Calculated properties

1. Mo2IrCo in P4/mmm, nickel on the cobalt site, 1-in-8 replacement: HSEsol electronic density of states near the Fermi level (within about 0.4 eV) 0.459 states/eV per atom
2. Cu3Sn in P63/mmc, iron on the tin site, 1-in-6 replacement: r2SCAN+rVV10 electronic density of states near the Fermi level (within about 0.4 eV) 0.309 states/eV per atom, electron spin polarization in an energy window around E_F -14.18 %, total magnetization of the cell 3.239 Bohr magnetons, maximum site-projected spin moment 3.213 Bohr magnetons